Simulation summary

According to PBE0-D3(BJ), gaseous CoCl3 has an electric dipole moment of 0.00 D, a highest occupied molecular orbital eigenvalue, ε_HOMO of -9.21 eV, a theoretical HOMO-LUMO energy gap of 4.16 eV, a zero-point vibrational energy of 9.9 kJ/mol, a S⦵(298 K) of 339 J/(mol K) and a harmonic wavenumber of the strongest infrared band of 473 cm-1.

At the scalar-relativistic r²SCAN level, an isolated Mo⁰–Au⁰ atom pair (lowest state found, a positive value means Au is the positive end of the dipole) shows a dipole moment at a separation of 2.4 Å of -2.36 D.

According to ωB97M-V without VV10//ωB97X-D3(BJ), gaseous MoH2Cl (name: chlorodihydridomolybdenum) has a μ of 2.74 D.

According to PBE0-D3(BJ), gaseous Ge(allyl)Cl3 has an electric dipole moment of 2.74 D, a highest occupied molecular orbital eigenvalue, ε_HOMO of -7.83 eV, a theoretical HOMO-LUMO energy gap of 6.26 eV, a zero-point vibrational energy of 197.0 kJ/mol, a S⦵(298 K) of 425 J/(mol K) and a harmonic wavenumber of the strongest infrared band of 434 cm-1.

At the scalar-relativistic r²SCAN level, an isolated Sc⁰–Tc⁰ atom pair (lowest state found, a positive value means Tc is the positive end of the dipole) shows a dipole moment at a separation of 2 Å of -1.89 D.

At the ωB97M-V without VV10//ωB97X-D3(BJ) level, gaseous CHF2CF2CH2F (name: 1,1,2,2,3-pentafluoropropane) shows a μ of 1.69 D and a mean electronic polarisability at zero frequency of 6.41 Å3.

At the ωB97X-D3(BJ) level, gaseous Sc(SiH2Cl)Cl2 shows a dipole moment μ of 2.47 D.

At the scalar-relativistic r²SCAN level, an isolated Na⁰–Ba⁰ atom pair (lowest state found, a positive value means Ba is the positive end of the dipole) shows a dipole moment at a separation of 0.5 Å of -1.64 D, a dipole moment at a separation of 0.6 Å of 3.80 D, a dipole moment at a separation of 0.7 Å of 5.55 D, a dipole moment at a separation of 0.8 Å of 5.60 D, a dipole moment at a separation of 0.9 Å of 4.44 D and a dipole moment at a separation of 1 Å of 4.30 D.